Calculated properties

According to r2SCAN+rVV10, the band of the symmetric Si-C stretch of CH3 bonded to Ru and Si (one mode per cell) at the reacting site before the step SiMe3* → SiMe2* + Me* (earlier: SiMe3(NMe2) dissociates at its bond to NMe2) on bare (0001)-oriented Ru (1.0 nm² cell) (remark: such values missed their lab check in r2SCAN+rVV10) has a harmonic vibrational wavenumber ν̃ of 570 1/cm.
According to r2SCAN+rVV10 on rev-vdW-DF2 geometries, an ordered monolayer of the phosphonic acid C12H24F3O3P (R-PO(OH)2 → RPO3H* + ½ H2, R = 12,12,12-trifluorododecyl) on uncoated TiN(100) substrate (4.48 molecules per nm², 2 per cell) (remark: not checked against measurements) has an energy of reaction per attached molecule starting from the unfunctionalised substrate and the gas (negative if downhill) of -4.40 eV and a work function of the bare surface of 2.78 eV.
According to HSE06 hybrid DFT, calcium replacing gallium next to germanium replacing gallium (CaGa–GeGa) in β-Ga<sub>2</sub>O<sub>3</sub> (charge +1, spin 1/2, on the Ga site with 4 O at a mean 1.84 Å and the Ga site with 6 O at a mean 2.00 Å, about C1 symmetry, nucleus: O with 3 Ga at 1.84 to 1.96 Å, 2.81 Å from the atom with the most spin) has an isotropic ¹⁷O hyperfine constant A<sub>iso</sub> of -11.6 MHz, a ¹⁷O anisotropic hfi parameter (A∥ − a)/2 of -9.67 MHz, a ¹⁷O C<sub>Q</sub> of 4.33 MHz, an asymmetry of the EFG tensor of 0.48, a net unpaired spin inside the atomic Voronoi polyhedron of 0.053 electrons and a s contribution to the site's PAW-sphere spin magnetisation of 0.002 electrons.
According to r2SCAN with HSE06 band edges, sodium replacing indium (NaIn) in cubic ordered In<sub>0.25</sub>Al<sub>0.75</sub>As (P-43m) (an ordered alloy, in the growth that favours it most, with chemical potentials relative to the elements of -0.92 eV for Na and -0.66 eV for In) (remark: the defect may not keep this charge in a larger cell; not checked against measurements) has a ΔE<sub>f</sub>(q = +1) with the Fermi energy at the VBM of 2.65 eV.
According to DFT-LDA, Gd-doped polar orthorhombic Hf<sub>0.75</sub>Zr<sub>0.25</sub>O<sub>2</sub> (Pca2₁) with Gd on 12.5% of cation sites and charge-compensating vacancies on 3.12% of O sites (stress-free, one quasi-random Hf21Zr7Gd4O62 cell, uniform polarization reversal with oxygen crossing the cation planes, through Pbcm) (remark: not checked against measurements) has a ferroelectric switching barrier of 169.2 meV per formula unit, an energy of the switched state relative to the initial state, with the dopant sites unchanged of 22.8 meV per formula unit and a P<sub>sp</sub> (half the switching charge along c) of 70.6 μC/cm2.
According to DFT (PBEsol), P42/nmc tetragonal HfO<sub>2</sub>, Sc on 12.5% of cation sites, compensating O vacancies on 3.12% of O sites (clamped to the polar phase's (001) plane at -2% biaxial strain, in its own lowest orientation, one quasi-random Hf28Sc4O62 cell) (remark: the same calculation in r2SCAN+rVV10 missed its lab check) has an energy above the polar Pca2_1 film of -1.4 meV per formula unit.
At the r2SCAN on r2SCAN+rVV10 geometries level, a surface Cu atom (bonded to 8 Cu, and to Si of the adsorbate; level with the adsorbate-free surface's top heavy atom) beside reacted SiH3(NiPr2) (split into C6H16NSi (on Cu) and H (on Cu)) on adsorbate-free Cu (100) facet (coverage 0.99 per nm²) (remark: other products may be lower) shows a Bader effective charge of copper in the ground state of -0.04 e and an atoms-in-molecules (AIM) charge on Cu with the core vacancy present and its charge counted of 0.45 e.
According to r2SCAN with HSE06 band edges, carbon replacing zinc (CZn) in cubic ordered ZnSe<sub>0.25</sub>S<sub>0.75</sub> (P-43m) (an ordered alloy) (remark: a charge may not be stable) has a zero-phonon energy for hole capture at a centre of charge 0 of 1.54 eV.
At the r2SCAN+rVV10 level, tetragonal SrTiO<sub>3</sub>(001) (SrO termination), clean at the outset, carrying 7.4 adsorbed HF per nm² (1.21 nm² cell) (remark: a rebuilt layer, which a real surface needn't reach) shows a q_H from Bader charge analysis, averaged over added H with 1 O in the first coordination shell of 0.63 e and an average H-O distance for added H with 1 bonded O neighbors of 0.981 Å.
At the PBE0-D3(BJ) on r2SCAN+rVV10 geometries level, the reaction Si-O + CH3OH → Si-OCH3 + H-O of one molecule with one Si-O bond in porous OSG (SiCOH) network of composition Si<sub>27</sub>C<sub>18</sub>O<sub>45</sub>H<sub>54</sub> with three Si atoms for every two methyl groups (lowest found in a search over such bonds) (remark: barely checked against measurements; the glass is a bond-switching model; probably about 0.2 eV too low, to judge by coupled cluster on molecules) shows a ΔE‡ (relative to the separated gas molecule and glass) of 0.84 eV.
At the HISS level, lithium replacing zinc next to the indium vacancy (LiZn–VIn) in monoclinic Ga1 In1 O4 Zn1 (P2/m) (with its cations ordered, on the In site with 6 O neighbours at a mean 2.19 Å, net spin 1 μB at charge -1 and 2 μB at charge -2, in a metastable form at charge -1) (remark: may be a broken-symmetry spin state; one charge is never the lowest (negative U); the carrier's state changes on the way, so the curve is extrapolated; the carrier changes its orbital on the way; from an extrapolated curve; such barriers missed their lab check, and real ones can be far lower) shows a classical activation energy for electron capture at charge -1, from the CC diagram of 0.21 eV.
At the harmonic transition-state theory on RPBE//rev-vdW-DF2 level, the reaction Pt(CH3)3(Cp)* → Pt(CH3)3* + (Cp)* on Si-terminated PtSi(011) (axes b < a < c) precovered with 5.7 I per nm² (1.58 nm² cell) (remark: the surface itself rearranges; the layer rearranges into a higher form than its reference, and a lower one may exist; may be too fast, as any rise to the separated fragments isn't counted; the reactant is unbound in this method, so this means little) shows a 200 °C forward rate constant, log10(k/s⁻¹) of -12.3, a 300 °C forward rate constant, log10(k/s⁻¹) of -8.2 and a 400 °C forward rate constant, log10(k/s⁻¹) of -5.2.
At the RPBE//rev-vdW-DF2 level, the reaction SiCl2* → SiCl* + Cl* on Si-terminated Mo3Si(110) precovered with 4.4 Cl per nm² (1.35 nm² cell) (remark: not checked against measurements) shows a ΔE<sub>rxn</sub> (species adsorbed separately) of -0.07 eV.
At the r2SCAN+rVV10 level, the band of the scissor of NH2 bonded to Si (2 modes per cell) at the reacting site after the step N-H* + Hf(NMe2)4 → N-Hf(NMe2)3* + HNMe2 on amorphous Si<sub>3</sub>N<sub>4</sub> surface terminated with 4.3 NH<sub>2</sub> and 4.3 NH groups per nm² (1.2 nm² cell) (remark: such values missed their lab check in r2SCAN+rVV10; one small patch, and a learned potential made the glass; the product may have lower forms) shows an intensity-weighted band center in the harmonic approximation of 1539 1/cm and a harmonic wavenumber ν̃ of the deuterated analogue (D instead of H) of 1156 1/cm.
At the PBEsol on HSE06 geometries level, hafnium replacing zirconium next to niobium replacing zirconium (HfZr–NbZr) in baddeleyite (ZrO<sub>2</sub>) (charge -1, spin 1, about C1 symmetry, nucleus: Nb with 7 O at 2.11 to 2.28 Å, part of the defect and with the most spin) shows a net unpaired spin inside the atomic Voronoi polyhedron of 1.246 electrons.
According to r2SCAN on r2SCAN+rVV10 geometries, one Ne atom in Y<sub>2</sub>Si<sub>2</sub>O<sub>7</sub> in the amorphous state (at one cell's bottleneck, in a ring of 2 Y, 2 Si and 4 O atoms, centred 1.53 Å from the nearest atom of the undisturbed glass, closest contact Ne to O 2.32 Å) (remark: not checked against measurements; a learned potential made the glass; bonds of the glass change) has a permeation barrier (highest point on the lowest-barrier path through the glass, relative to the free gas) of 2.19 eV and an energy barrier for diffusion along the easiest path through the glass (highest point minus lowest-energy site) of 2.13 eV.
At the r2SCAN on r2SCAN+rVV10 geometries level, one He atom in amorphous Ta3N5 (at one cell's bottleneck, in a ring of 4 Ta and 4 N atoms, centred 1.66 Å from the nearest atom of the undisturbed glass, closest contact He to N 1.94 Å) (remark: not checked against measurements; a learned potential made the glass; counted from a lower form of the glass) shows an energy barrier for diffusion along the easiest path through the glass (highest point minus lowest-energy site) of 1.64 eV.
According to PBE0-D3(BJ) on r2SCAN+rVV10 geometries, the reaction Si-O + CH3OH → Si-OCH3 + H-O of one molecule with one Si-O bond in bridged organosilica glass (SiCOH) with 25% CH<sub>2</sub> and 75% O bridges (simulated as Si<sub>32</sub>C<sub>16</sub>O<sub>48</sub>H<sub>32</sub>) (at one 1.64 Å bond picked for a low transition state, with the attacked Si bonded to 3 O and 1 C, and the leaving O to 2 Si at an angle of 131° to the bond) (remark: not checked against measurements; the glass is a bond-switching model) has an initial-state energy (molecule next to the bond) referenced to the free gas and the bare glass of -0.60 eV.
According to RPBE on r2SCAN+rVV10 geometries, a shorted FeCAP made of (001)-oriented Pca21 Hf<sub>0.5</sub>Zr<sub>0.5</sub>O<sub>2</sub> and (111)-oriented, titanium-terminated TiN electrodes (8 cation planes thick, ordered alloy, rock-salt TiN strained to fit the film, abrupt single-domain model, polarization counted from cubic fluorite, polarized from bottom to top, with one added O atom between cation planes 7 and 8 from the bottom, one per 79 Å², neutral cell) (remark: not checked against measurements; the added atom left the layer that it was put in; the film became distorted at an interface) has an incorporation energy of the added O relative to O<sub>2</sub> at 0 K, uncorrected of -3.90 eV.
According to r2SCAN with HSE06 band edges, barium replacing aluminum (BaAl) in zincblende AlP (F-43m) (in the growth that favours it most, with chemical potentials relative to the elements of -2.41 eV for Ba and -1.19 eV for Al) (remark: not converged with the cell's size; an unsure finite-size correction; not checked against measurements) has a ΔE<sub>f</sub>(q = +3) with the Fermi energy at the VBM of 3.06 eV.
According to HSE06 hybrid DFT, Ru on Zn's site in wurtzite ZnO (P63mc) (charge 0, spin 2, about Cs symmetry, nucleus: O with 4 Zn at 1.98 to 1.99 Å, 3.11 Å from the atom with the most spin) has a p contribution to the site's PAW-sphere spin magnetisation of 0.010 electrons.
According to r2SCAN meta-GGA, an O atom (bonded to 1 In and 2 Ga; 2.73 Å from the defect) at an O vacancy (charge +2; the missing O was bonded to 2 In, 1 Ga and 1 Zn; nearest metals In at 2.5 Å, Zn at 2.5 Å, In at 2.6 Å, Ga at 3.1 Å and Ga at 3.1 Å) in amorphous 3:2:1 indium-gallium-zinc oxide (remark: such values missed their lab check; a learned potential made the glass) has an oxygen-17 quadrupolar coupling C_Q of 4.16 MHz and an asymmetry η<sub>Q</sub> of the quadrupole coupling tensor of 0.62.
At the harmonic transition-state theory on r2SCAN+rVV10//rev-vdW-DF2 level, decomposition of adsorbed CNH<sub>2</sub> to adsorbed NH<sub>2</sub> and adsorbed atomic carbon on the Pt(111) surface (remark: the same calculation in rev-vdW-DF2 missed its lab check on barriers) shows a 200 °C forward rate constant, log10(k/s⁻¹) of -8.3, a 300 °C forward rate constant, log10(k/s⁻¹) of -4.7, a 400 °C forward rate constant, log10(k/s⁻¹) of -2.1 and a log10 of the reverse rate constant in s⁻¹ at 300 °C, per site at unit coverages of 1.4.
According to r2SCAN meta-GGA, tetragonal (P42/nmc) Hf0.5Zr0.5O2 with Pr on 12.5% of the cation sites and compensating vacancies on 3.12% of the O sites (stress-free, one quasi-random Hf14Zr14Pr4O62 cell) (remark: the same calculation in r2SCAN+rVV10 missed its lab check; the tetragonal cell is distorted, and is tetragonal only on average; the atoms moved further after the cell was relaxed, which leaves some stress) has a ⟨ε^S⟩, static relative permittivity of 33.2, an ε<sub>min</sub>^S (static, smallest principal value) of 24.8, a middle principal static relative permittivity at fixed strain of 35.7 and a greatest principal value of the static relative permittivity tensor at zero strain change of 39.0.
According to r2SCAN+rVV10, one Cd atom on free-standing monolayer 1H-MoSe2 with one Se vacancy in the upper face (where it lands from above, in a periodic sheet of 80 atoms) has an ε<sub>HOMO</sub> relative to E<sub>vac</sub> on the atom's side of -4.99 eV and an E<sub>LUMO</sub> − E<sub>vac</sub> (atom side) of -4.17 eV.
According to r2SCAN meta-GGA, an O atom (bonded to 4 In; 3.78 Å from the defect) at interstitial H (charge -1; as a hydroxyl; nearest metals Zn at 2.4 Å, In at 2.6 Å, In at 2.6 Å, In at 2.7 Å and In at 2.9 Å) in amorphous oxide of In and Zn in the atomic ratio 5:1 (remark: such values missed their lab check; a learned potential made the glass; metals trap two of the electrons, and in HSE06 such forms are almost never as stable as charge +1; includes a lasting rearrangement of the glass) has an oxygen-17 quadrupolar coupling C_Q of 2.26 MHz and an asymmetry η<sub>Q</sub> of the quadrupole coupling tensor of 0.37.
At the r2SCAN on HSE06 geometries level, sulfur replacing carbon next to the carbon vacancy (SC–VC) in 4H-SiC (4H polytype, charge +1, spin 1/2, on the hexagonal site of C and the quasi-cubic site of C, about Cs symmetry, nucleus: Si with 2 C at 2.01 Å, 1 Si at 2.33 Å and 1 S at 2.44 Å, 2.66 Å from the atom with the most spin) shows a net unpaired spin inside the atomic Voronoi polyhedron of 0.116 electrons.
According to ωB97M-V/SMD//B3LYP-D4 with no outer waters, aqueous [Cd(C2H8N2)2(H2O)2]²⁺ (distorted octahedral, singlet, ligand bound by 4 amine N; ligand, in any protonation state: ethylenediamine) has a HOMO energy level (E<sub>HOMO</sub>) of -9.761 eV, an ε<sub>LUMO</sub> (orbital may be diffuse) of 0.652 eV, a Gibbs energy of solvation in a continuum solvent of -761.8 kJ/mol and a magnitude of the dipole moment with the center of mass as origin of 2.75 D.
At the HSE06 hybrid DFT level, beryllium on a lattice site next to interstitial hydrogen (Be<sub>C</sub>–H<sub>i</sub>) in cubic C (Fd-3m) (charge 0, spin 1/2, about Cs symmetry, nucleus: C with 4 C at 1.53 to 1.55 Å, 2.42 Å from the atom with the most spin, mean of 2 alike) (remark: probably depends on the cell's size) shows an A<sub>iso</sub>(¹³C) of 14.3 MHz, a b(¹³C) (where A∥ = a + 2b) of 5.08 MHz, a net unpaired spin inside the atomic Voronoi polyhedron of 0.035 electrons, a s contribution to the site's PAW-sphere spin magnetisation of 0.003 electrons and a p contribution to the site's PAW-sphere spin magnetisation of 0.025 electrons.
At the r2SCAN meta-GGA level, a Zn atom (neighbours O at 1.93, 1.98, 2.01 and 2.09 Å; nearest metal Zn at 2.76 Å; 2.12 Å from the defect) at an O vacancy holding one H (charge 0; as H on metal; the missing O was bonded to 4 Zn; nearest metals Zn at 1.8 Å, Zn at 1.9 Å, Zn at 2.1 Å, Zn at 2.4 Å and Zn at 3.6 Å) in amorphous oxide of Ga and Zn in the atomic ratio 1:5 (remark: not checked against measurements; a learned potential made the glass; the isotropic part lacks core polarization; this form is never the stable one in HSE06) shows an isotropic ⁶⁷Zn hyperfine coupling constant of 15.1 MHz, a principal ⁶⁷Zn hyperfine coupling constant of smallest magnitude of 14.0 MHz, a ⁶⁷Zn HFC tensor principal value of intermediate magnitude of 14.6 MHz and a ⁶⁷Zn hyperfine principal value (largest in magnitude) of 16.7 MHz.
At the HSE06 hybrid DFT level, aluminum replacing hafnium next to yttrium replacing hafnium (AlHf–YHf) in orthorhombic Hf1 O2 (Pca2<sub>1</sub>) (charge -1, spin 1/2, about C1 symmetry, nucleus: O with 1 Al at 1.90 Å, 1 Hf at 2.29 Å and 1 Y at 2.56 Å, with the most spin) (remark: this charge is never the stable one; the electron may be partly the host's own) shows a p contribution to the site's PAW-sphere spin magnetisation of 0.583 electrons.
At the r2SCAN+rVV10 level, the band of the symmetric stretch of H bonded to B and Mo (mixed with the antisymmetric Mo-B stretch of B bonded to four Mo; antisymmetric stretch of H bonded to B and Mo; the 3rd highest in wavenumber of 3 such; one mode per cell) at the reacting site after the step BH3 → BH2* + H* on bare (110)-oriented Mo (1.1 nm² cell) (remark: the product may have lower forms) shows a band composition (share of the assigned motion) of 35 %.